Calculated properties

PbGeO4 (space group Cmmm)
functional: PBEsol
formation energy: -1.2 eV/atom

Mg3Zn3SSe5 (space group Cm)
functional: r²SCAN
calculated min. direct gap: 2.302 eV

SrInGa (space group Pnma)
functional: MACE-MPA-0 (machine-learned potential)
min. optical phonon freq. at Γ (imag. as negative): 47.68 cm^-1

Gd6Pd7Au (space group R-3)
functional: PBE+U
length of lattice vector a: 13.54 Å
unit-cell parameter c: 5.787 Å

AgAuCuSn (space group P3m1)
functional: r2SCAN+D3(BJ)
electronic DOS in a window of about ±0.2 eV centered on the Fermi energy: 0.327 states/eV per atom

LaLuO2S (space group P3m1)
functional: PBE
remark: doubtful
static k value: 15

HfZrNb3CN4 (space group Imm2), -3% biaxial strain in the (001) plane
functional: r2SCAN+rVV10
calculated E_gap: 0.0 eV

LaAlO3 (space group I4/mcm), uniaxial strain ε = +2% along [001]
functional: PBEsol
calculated min. direct gap: 3.370 eV
lab value: unstrained LaAlO3 (perovskite, R-3c): band gap 5.6 eV

MoCoGe (space group P-62m)
functional: LDA
net magnetization: 0.2 Bohr magnetons per atom

ordered SnS0.5Se0.5 (space group Pmm2), (001)-plane biaxial strain: -2%
functional: r2SCAN+SOC
V/N: 26 Å³/atom

Cs2InBiBrCl5 (space group I4mm), -1.5% uniaxial strain along [001]
functional: PBE
CBM effective mass: 0.27 m_e

Na2H2SbCl (space group Pm), pressurized to 3 GPa
functional: HSE06@PBE
calculated min. direct gap: 1.568 eV

Pb2Sn2SeSTe2 (space group Pm), +1% biaxial strain in the (001) plane, other dimensions held
functional: PBE
hole effective mass mh* harmonically averaged over directions: 0.119 m_e
E_strained − E_unstrained: 1.617 meV/atom
direction-averaged in-plane stress σip (positive for tension): 0.844 GPa

MgSn4O5 (space group R3m), lattice fixed to that of MgZn4O5
functional: PBE
average nearest-neighbor distance: 2.049 Å
mean distance d_avg of the 4 nearest atoms from the Sn site: 2.179 Å

Ga2NSb (space group P-4m2)
functional: LDA
V/N: 18 Å³/atom

RuNiGeSi (space group P4mm)
functional: LDA (VWN)
electronic DOS in a window of about ±0.2 eV centered on the Fermi energy: 0.346 states/eV per atom

Sc2AlN3 (space group P-3m1)
functional: HSEsol
calculated E_gap: 1.4 eV

Mn2PbSn2O8 (space group C2)
functional: PBE+U
maximum site-projected spin moment: 2.100 μ_B

RuNiGe4 (space group R-3m), (10-10)-plane biaxial strain: +2%
functional: LDA
electronic DOS in a window of about ±0.2 eV centered on the Fermi energy: 0.517 states/eV per atom

SnSi2 (space group C2/m)
functional: PBE0@PBE
calculated E_gap: 1.3 eV

ordered Ga0.25Al0.75N (space group P3m1), ε_biax = +3% in the (0001) plane, all other strains zero
functional: revPBE+D3(BJ)
CBM effective mass: 0.25 m_e

TiMoN2 (space group P-3m1)
functional: revTPSS
formation energy: -1.0 eV/atom

Ba10InAl10Sn (space group Pmm2)
functional: r²SCAN
ρ_calc: 4.309 g/cm³
average nearest-neighbor distance: 3.185 Å
length of lattice vector a: 6.086 Å
b lattice parameter: 11.22 Å
unit-cell parameter c: 10.59 Å
mean distance d_avg of the 5 nearest atoms from the Sn site: 3.581 Å

Ta3VO10 (space group Pm), +1.5% biaxial strain in the (001) plane
functional: r²SCAN
V/N: 14 Å³/atom